{"compound": "gaseous InF2", "system": "name: indium difluoride", "method": "binary-encounter-Bethe (BEB) theory on G0W0 levels//ωB97X-D3(BJ)", "remark": "not checked against measurements", "total electron-impact ionization cross section at 12 eV [Å²]": 0.103, "total electron-impact ionization cross section at 15 eV [Å²]": 0.461, "total electron-impact ionization cross section at 20 eV [Å²]": 1.63, "total electron-impact ionization cross section at 30 eV [Å²]": 3.41, "total electron-impact ionization cross section at 50 eV [Å²]": 5.48, "total electron-impact ionization cross section at 70 eV [Å²]": 6.31}
{"compound": "gaseous InMe2(NEt2)", "system": "name: (diethylamido)dimethylindium", "method": "binary-encounter-Bethe (BEB) theory on G0W0 levels//ωB97X-D3(BJ)", "remark": "this method missed its lab check", "peak total electron-impact ionization cross section [Å²]": 26.1}
{"compound": "single interstitial Mo atom in a-La2Si2O7", "system": "charge +4, mean over cells", "method": "DD-PBE0 on r²SCAN geometries", "remark": "not checked against measurements; a learned potential made the glass; a saddle is unconfirmed; a lower path may be missing", "barrier to migrate 10 Å from its lowest site [eV]": 6.16}
{"compound": "Al", "space_group": "Fm-3m", "system": "randomly placed Ta atoms on Al sites, 12.0 per 100 lattice sites", "method": "r²SCAN on PBEsol geometries", "rough share of the projected density of states at the Fermi level (on Al) [%]": 39, "rough share of the projected density of states at the Fermi level (on Ta) [%]": 61}
{"compound": "Si", "system": "chlorine interstitial adjacent to a germanium substitutional, net spin 0 μB at charge +1 and 1 μB at charge 0", "method": "DFT-HSE06", "remark": "the pair isn't bound at some charges; depends on the cell's size", "transition level above valence band (+1/0) [eV]": 1.09, "transition level below conduction band (+1/0) [eV]": 0.05}
{"compound": "silicon-rich hydrogenated amorphous silicon nitride (SiN:H) with 13% H (modelled as Si52N56H16)", "system": "reaction Si-H + HBr → Si-Br + H2 of one molecule with one Si-H bond, at one 1.48 Å bond picked for a low transition state, with the attacked Si bonded to 1 H and 3 N, and the leaving H to 1 Si", "method": "r²SCAN+rVV10", "remark": "this method missed its lab check on reaction energies; the glass is a bond-switching model", "reaction energy (from the free gas and the empty glass, with the by-product removed to the gas, negative if favourable) [eV]": -0.67}
{"compound": "O vacancy with 2 added F atoms near the amorphous Al2O3/amorphous InGaZnO4 interface", "system": "2.4 Å into the amorphous InGaZnO4 from interface 1", "method": "DFT-HSE06", "remark": "one site in one model; a nearby site is lower; a lower state of another sort isn't counted; a lower structure may be missing; not checked against measurements", "binding energy (positive if bound) relative to 2 separate atoms of interstitial F 6.3 Å into the amorphous InGaZnO4 (Fermi level at the VBM of amorphous InGaZnO4) [eV]": 2.88}
{"compound": "Si-terminated bare CoSi2(111) surface (outermost trilayer Si-Co-Si)", "system": "Ga atom (in a molecule with no bond to the surface; bonded to 3 C) of intact adsorbed GaEt3, coverage 0.91 per nm²", "method": "r²SCAN on r²SCAN+rVV10 geometries", "remark": "at best metastable, as a reacted form is lower; a charge-transfer final state, so the main line may lie higher", "Bader charge of Ga (with the core hole, counting its charge) [e]": 1.17, "adsorbate's gain of Bader electrons with the core hole (which overstates the charge transfer)": 0.67}
{"compound": "MoOCl4* → MoCl4* + O* on Mo(321) already carrying 7.2 × 10¹⁴ Cl adatoms/cm²", "system": "1.11 nm² cell", "method": "optB88-vdW//rev-vdW-DF2", "remark": "the same calculation in rev-vdW-DF2 missed its lab check on clean surfaces' barriers; an adsorbed state may be short-lived; it may split as it lands; the layer rearranges into a higher form than its reference, and a lower one may exist; further bonds break past the saddle", "activation barrier from the adsorbed reactant [eV]": 0.07}
{"compound": "the gas-phase ion-pair formation e⁻ + BMe2(acac) → BMe(acac)⁺ + CH3⁻ + e⁻", "system": "acac: acetylacetonato", "method": "PBE0-D3(BJ)//ωB97X-D3(BJ)", "remark": "not checked against measurements", "thermochemical threshold energy at 0 K [eV]": 8.07}
{"compound": "diffusion of the pair of substitutional S and a vacancy on Cu sites along the Σ5 (310)[001] symmetric tilt grain boundary in θ-CuAl2", "method": "RPBE", "remark": "not checked against measurements; the defect's lowest form includes an antisite, and might come apart; a path might leave an antisite behind; a lower path may exist", "migration barrier (along [1-30]) [eV]": 2.42, "migration barrier in the easiest direction minus the bulk's [eV]": 0.19, "migration barrier in the easiest direction minus the bulk's, plus the segregation energy [eV]": -0.60}
{"compound": "adsorbate-free Pt(111)", "system": "C atom (bonded to H and 2 O) of intact adsorbed HCOOH, coverage 0.94 per nm²", "method": "RPBE ΔSCF on r²SCAN+rVV10 geometries", "remark": "not checked against measurements", "core-level C 1s binding-energy shift (relative to C bonded to H and 2 O in gaseous HCOOH, after adding the adsorbate-free surface's work function) [eV]": -2.53}